[r²SCAN+rVV10] CuAu-ordered CuAlSe2: slope of Eg versus pressure = -14.7 meV/GPa, computed dE_g/d ln V = 0.34 eV, computed direct-gap volume deformation potential aV = 0.34 eV, bulk modulus B = 23.5 GPa; vs observed: CuAlSe2 (chalcopyrite, I-42d): bulk modulus = 84 GPa
[r2SCAN] rhombohedral Y2ZrNi9 (R-3m, rhombohedral): mean atomic volume = 14 Å^3/atom
[r²SCAN+rVV10] Tl2Cu2PuTe4 (C2/m): mean atomic volume = 29 Å^3/atom
[r²SCAN+rVV10] stannite Cu2ZnSiTe4 (I-42m): electron effective mass in the ab plane = 0.21 m0, electron mass parallel to the c-axis = 0.28 m0
[HSE06] triclinic MgAuO2 (P-1, triclinic): computed VBM–CBM gap = 2.0 eV
[r2SCAN] tetragonal CuGa5Se8 (P-42m, tetragonal): hull distance = 2 meV atom⁻¹, cohesion energy = 3.40 eV per atom, mass per unit volume = 5.18 g/cm3
[r²SCAN+rVV10] rhombohedral KLi2AcCl6 (R3, rhombohedral): m* of holes parallel to the (001) plane = 6.0 m0, hole mass parallel to the c-axis = 1.2 m0
[r2SCAN] hexagonal Sc6FeGa2 (P-62m, hexagonal): volume-specific absorption cross-section σ_abs/V of a small sphere in H₂O (400–700 nm) = 19 μm²/μm³, volume-specific absorption cross-section σ_abs/V of a small sphere in H₂O (700–1350 nm) = 6.8 μm²/μm³